DFT results

| Formula | Case | Functional | Remark | Intensity-weighted ⟨ν̃_harm⟩ [1/cm] |
|---|---|---|---|---|
| α-cristobalite SiO2(101) with 4.9 single silanols per nm² | band of the bend of CH bonded to two C and Hf (mixed with the C-C stretch of CH bonded to two C and Hf; umbrella of CH3 bonded to N; the highest in wavenumber of 6 such; 3 modes per cell) at the reacting site before the step O-Hf(C5H5)(NMe2)(OH)* + H2O → O-Hf(C5H5)(OH)2* + HNMe2 (earlier: HfCp(NMe2)3 binds at O-H and loses NMe2 as HNMe2, then H2O replaces the grafted group's NMe2 with OH, releasing HNMe2), 1.6 nm² cell | rev-vdW-DF2 | such values missed their lab check in r2SCAN+rVV10 | 1423 |